gaseous Zr(GeH3)(NMe2)3⁻, doublet, anion of: tris(dimethylamido)(germyl)zirconium | ωB97X-D3(BJ) | minimum Hirshfeld fragment spin population ρ_s among the NMe₂ ligands 0.03 | maximum Hirshfeld spin population on a single dimethylamido ligand 0.07